Simulation summary

With r2SCAN, we obtain for a-Ge23Si37Te40 (remark: a learned potential made the glass) a zero-frequency dielectric constant of 15.8.

With r2SCAN, we obtain for a-(SnO2)0.859(Al2O3)0.043(Ga2O3)0.043(ZnO)0.054 (remark: a learned potential made the glass) a zero-frequency dielectric constant of 13.7.

Calculations on a-Ge36P7Se51S6 with r2SCAN (remark: a learned potential made the glass) yield a zero-frequency dielectric constant of 11.0.

Calculations on a-(In2O3)0.685(Al2O3)0.167(WO3)0.148 with r2SCAN (remark: a learned potential made the glass) yield a zero-frequency dielectric constant of 15.9.

With r2SCAN, we obtain for amorphous La88Si12 oxynitride with 34% N (remark: a learned potential made the glass) a zero-frequency dielectric constant of 28.7.

With r2SCAN, we obtain for glassy hafnium lanthanum yttrium oxide (La/(Hf+La+Y) = 0.13, Y/(Hf+La+Y) = 0.08) (remark: a learned potential made the glass) a zero-frequency dielectric constant of 20.4.

Calculations on a-(HfO2)0.579(Al2O3)0.164(La2O3)0.094(ZrO2)0.164 with r2SCAN (remark: a learned potential made the glass) yield a zero-frequency dielectric constant of 18.1.

Calculations on a-(TiO2)0.649(Ta2O5)0.264(Nb2O5)0.088 with r2SCAN (remark: a learned potential made the glass) yield a zero-frequency dielectric constant of 24.0.

With r2SCAN, we obtain for amorphous Ge37As20Se43 (remark: a learned potential made the glass) a zero-frequency dielectric constant of 15.8.

Calculations on a-(SnO2)0.765(Al2O3)0.235 with r2SCAN (remark: a learned potential made the glass) yield a zero-frequency dielectric constant of 12.8.

Calculations on a-Si0.81B0.19O0.455N0.967 with r2SCAN (remark: a learned potential made the glass) yield a zero-frequency dielectric constant of 6.87.

With r2SCAN, we obtain for a-(HfO2)0.51(TiO2)0.49 (remark: a learned potential made the glass) a zero-frequency dielectric constant of 26.3.

With r2SCAN, we obtain for amorphous Zr44Al37Ta19 oxide (remark: a learned potential made the glass) a zero-frequency dielectric constant of 17.0.

With r2SCAN, we obtain for a-(SnO2)0.773(Al2O3)0.227 (remark: a learned potential made the glass) a zero-frequency dielectric constant of 12.5.

With r2SCAN, we obtain for amorphous Al60La40 oxide (remark: a learned potential made the glass) a zero-frequency dielectric constant of 14.1.

With r2SCAN, we obtain for a-(B2O3)0.492(Al2O3)0.175(SiO2)0.333 (remark: a learned potential made the glass) a zero-frequency dielectric constant of 4.00.

Calculations on a-Ge31Si38Se31 with r2SCAN (remark: a learned potential made the glass) yield a zero-frequency dielectric constant of 14.7.

Calculations on a-As42S58 with r2SCAN (remark: a learned potential made the glass) yield a zero-frequency dielectric constant of 8.69.

With r2SCAN, we obtain for a-(In2O3)0.449(SnO2)0.348(ZnO)0.203 (remark: a learned potential made the glass) a zero-frequency dielectric constant of 15.8.

Calculations on a-Sb39P11Te50 with r2SCAN (remark: a learned potential made the glass) yield a zero-frequency dielectric constant of 49.4.

Calculations on amorphous Hf54La26Zr20 oxynitride with 41% N with r2SCAN (remark: a learned potential made the glass) yield a zero-frequency dielectric constant of 25.5.

With r2SCAN, we obtain for a-Si0.88Sr0.12O0.226N1.103 (remark: a learned potential made the glass) a zero-frequency dielectric constant of 9.44.

With r2SCAN, we obtain for a-(ZnO)0.491(SnO2)0.311(Al2O3)0.15(Ga2O3)0.048 (remark: a learned potential made the glass) a zero-frequency dielectric constant of 12.4.

With r2SCAN, we obtain for a-Ge16As44P7Se33 (remark: a learned potential made the glass) a zero-frequency dielectric constant of 13.6.